{"compound": "O interstitial defect in the vicinity of the orthorhombic Hf0.5Zr0.5O2(100)/a-Al2O3 interface", "system": "0.6 Å into the orthorhombic Hf0.5Zr0.5O2 from interface 1, bonded to 1 Al + 1 Hf + 1 O + 1 Zr at charge +2, bonded to 1 Al + 1 Hf + 1 Zr at charge -2", "method": "DFT-HSE06", "remark": "one site in one model; the defect moves or rebonds away from this site", "total spin magnetisation in charge state -1 [Bohr magnetons]": 1, "O–Al bond length, the shortest bond of the O atom, in charge state -1 [angstrom]": 1.838, "IAO charge of the O atom, charge state -1 [e]": -0.78, "largest atomic Hirshfeld spin population, on O, charge state -1 [Bohr magnetons]": 0.62}
{"compound": "a bilayer of PtSSe (S-Pt-Se from the bottom) on PtSe2 midway between AbC AbC and AbC BcA stacking", "system": "sites lettered from the bottom, anions in capitals, strained to a common lattice", "method": "rev-vdW-DF2", "remark": "not checked against measurements", "potential step (top vacuum minus bottom vacuum) [mV]": 472.0}
{"compound": "substrate-free film of 6 cation layers cut parallel to (10-10) from a wurtzite-type ZnO crystal (P63mc)", "system": "2×1 cell, bare, doped with 1 In for Zn and 1 N for O per 34 Å² cell, dopants in the outermost cation layer", "method": "LDA on r²SCAN+rVV10 geometries", "remark": "the same calculation in r2SCAN+rVV10 missed its lab check", "In segregation energy relative to the film center, negative when favorable [eV per In]": -0.531}
{"compound": "interstitial H near the interfaces of ZrO2 on an interfacial SiO2 layer on Si(001)", "system": "2.7 Å into the amorphous SiO2 from interface 3, the second interface of SiO2 with ZrO2, bonded to 1 O at charge +1, bonded to 1 Si at charge -1", "method": "DFT-HSE06", "remark": "one site in one model", "total spin magnetisation in charge state -1 [Bohr magnetons]": 0.00, "H–Si bond length, the shortest bond of the H atom, in charge state -1 [angstrom]": 1.451, "IAO charge of the H atom, charge state -1 [e]": -0.16}
{"compound": "tungstenite (tungsten disulfide)", "space_group": "#194", "system": "interstitial H atom, net spin 0 μB at charge +1 and 1 μB at charge 0, in a metastable form at charge +1", "method": "HISS", "remark": "this method missed its lab check", "(0/+1) defect level above the top of the valence band [eV]": 1.02, "(0/+1) defect level below the bottom of the conduction band [eV]": 0.63}
{"compound": "adsorbate-free Ti(0001) surface", "system": "ordered monolayer of the phosphonic acid C8H19O3P (R-PO(OH)2 → RPO3H* + ½ H2, R = octyl), 3.85 molecules per nm², 2 per cell", "method": "optB88-vdW on rev-vdW-DF2 geometries", "remark": "not checked against measurements; r2SCAN+rVV10's magnetism here may be an artefact; noisy by about 0.05 eV", "work function of the surface without the monolayer [eV]": 4.58}
{"compound": "a Si vacancy near the interface of Si2N2O on Si(001)", "system": "5.0 Å into the Si from interface 2, at a site bonded to 4 Si", "method": "DFT-HSE06", "remark": "one site in one model; a nearby site is lower; a lower state of another sort isn't counted; the carrier is trapped on other atoms nearby; this method missed its lab check", "U_eff = E(q+1) + E(q−1) − 2E(q) at q = -1 [eV]": 0.46}
{"compound": "4H-silicon carbide", "system": "La substituting for Si, 4H polytype, quasi-cubic (k) Si site, neutral, 1 unpaired electron, averaged over directions", "method": "r²SCAN + T-matrix and Boltzmann transport", "remark": "this method missed its lab check; leaves out scattering by the defect's spin or reorientation", "critical defect density n_c for a 10% loss of lattice thermal conductivity (LTC) at 300 K [cm⁻³]": 1.1e+18, "critical defect density n_c for a 50% loss of lattice thermal conductivity (LTC) at 300 K [cm⁻³]": 2.7e+19}
{"compound": "α-alumina", "system": "Y–vacancy complex (Y_Al–V_O), net spin 1 μB at charge +3 and 0 μB at charge +2", "method": "HISS", "remark": "such barriers missed their lab check, and real ones can be far lower", "E_b,p (classical, CC diagram, q = +2 before capture) [eV]": 0.11, "E_b (Marcus), hole capture, q = +2 [eV]": 0.12}
{"compound": "reaction SiH3-H + OH⁻ in water with N(CH3)4⁺, breaking the Si-H bond", "system": "3 further explicit waters, etchant at 1 mol/L, its parts already together, associative path", "method": "PBE0-D3(BJ)/SMD//B3LYP-D4", "remark": "this method missed its lab check", "ΔG(separated reactants → reactant complex) at 25 °C [kJ mol⁻¹]": 19.5, "G_rel of the 1st TS (forming Si–O bond, 25 °C, zero at separated reactants) [kJ mol⁻¹]": 46.7, "relative free energy ΔG of the adduct IM1 at 25 °C (separated reactants taken as zero) [kJ mol⁻¹]": 35.4, "ΔG(separated reactants → Int2) at 25 °C, with the bond cleaved and a new substituent on the central atom [kJ mol⁻¹]": 31.3, "product-complex free energy at 25 °C, referenced to the free reactants [kJ mol⁻¹]": -56.2}
{"compound": "a-InZnO (In:Zn = 1:3)", "system": "O atom (bonded to 1 In and 3 Zn at 1.95 to 2.11 Å), defect-free, quenched sample 7", "method": "LAK on r²SCAN geometries", "remark": "such values missed their lab check; a learned potential made the glass", "¹⁷O quadrupolar coupling constant C_Q [MHz]": -1.76}
{"compound": "HfO2 (polar orthorhombic, No. 29) doped with Sr and W on 3.12% and 3.12% of the cation sites respectively", "system": "stress-free, one quasi-random Hf30SrWO64 cell, lowest unconstrained path found for polarization reversal in 32 formula units", "method": "DFT-PBEsol", "remark": "not checked against measurements; its saddle is one of uniform reversal", "switching barrier E_b [meV per formula unit]": 47.2}